compound  system  functional  remark  reaction free energy (25 °C, 1 bar of each gas) [eV]  reaction free energy (400 °C, 1 bar of each gas) [eV]  reaction free energy (900 °C, 1 bar of each gas) [eV]
CaMgSi$_2$O$_6$ in non-crystalline form  reaction Mg-O + NH3 → Mg-NH2 + H-O of one molecule with one Mg-O bond, representative site with a 1.99 Å Mg–O bond, target Mg bound to 5 O, leaving O bound to 1 Si, 1 Mg and 1 Ca inclined at 101° and 114° to the bond  r²SCAN+rVV10  this method missed its lab check on reaction energies; a learned potential made the glass; other bonds change too; the search is unsure in glasses with a metal; the product is barely a minimum  2.36  2.99  3.77